Calculated properties

Within PET-OMat-S (machine-learned potential), Ir3Ge7-type molybdenum antimonide (at 1 GPa) is found to have a V/N of 22.3 Å³ per atom.
tetragonal TlPbI2Br (#123) (at 3 GPa) was studied in PBE0@PBE, where its calculated energy band gap equals 1.80 eV.
Within optB88-vdW, MgGeO2 (P4mm) (at 1.5 GPa) is found to have a calculated energy band gap of 1.30 eV.
Within PBE+U, trigonal Li2VOF5 (#144) is found to have a net spin moment of 0.00 μ_B/atom.